Calculated properties

2H-stannic sulfide by rev-vdW-DF2 => theoretical E$_g$^dir 1.553 eV; vs observed: smallest direct gap = 2.88 eV (CdI2 type, single crystal, forbidden direct transitions, optical absorption)
ZnLi2GeS2Se2 in #5 by DFT-PBEsol => formation enthalpy -0.82 eV atom⁻¹
wolframite-type gallium orthotantalate, biaxially strained by +2.4% in the (001) plane by DFT (r2SCAN) => E$_{strained}$ − E$_{unstrained}$ 13.51 meV/atom, mean in-plane stress (negative in compression) 8.110 GPa
hexagonal Mo-Ir compound MoIr$_3$ in P6$_3$/mmc, +1.5% biaxial strain in (0001), no Poisson relaxation by TPSS => theoretical bandgap energy 0.00 eV
rhombohedral InGa$_2$BP$_4$ in R3m, lattice parameters set to InGa$_2$BAs$_4$ values by MACE-MPA-0 (machine-learned potential) (remark: without LO-TO splitting) => highest optical phonon frequency at Γ 540 cm-1
orthorhombic Al$_2$GaBAs$_4$ in Pmm2 by HSEsol => theoretical bandgap energy 1.36 eV
monoclinic MoTiSe$_2$Te$_2$ in P2/m by MS0 => density of states within about 0.2 eV of the Fermi energy 0.649 states/eV per atom
tetragonal calcium palladium boride CaPd$_3$B in P4mm, +4.5% [001]/[110] shear strain by r2SCAN+SOC => density of states within about 0.2 eV of the Fermi energy 0.347 states/eV per atom, E$_{strained}$ − E$_{unstrained}$ 1.281 meV/atom, stress in shear 0.580 GPa
rhombohedral barium yttrium oxide Ba$_3$Y$_4$O$_9$ in R$\bar{3}$ by MACE-MPA-0+D3(BJ) (machine-learned potential) => V/N 17.3 Å³ per atom
orthorhombic ordered SrSe$_{0.25}$Te$_{0.75}$ in Cmmm by DFT (r2SCAN) => isotropic aggregate V$_S$ 2.263 km s⁻¹, Debye temperature from elastic constants 226.0 K
monoclinic ordered Cd$_{0.75}$Hg$_{0.25}$Te in Pm by DFT-PBEsol => theoretical E$_g$^dir 0.249 eV; vs observed: Cd0.75Hg0.25Te (alloy, F-43m): optical gap = 1.15 eV (film, electrodeposited as x = 0.72, annealed at 300 C with Hg loss, optical absorption)
trigonal Ca-Cu compound Ca$_2$Cu$_3$ in P$\bar{3}$m1 by DFT (r2SCAN) => ρ × λ parallel to the c axis 23.02 10⁻¹⁶ Ω m²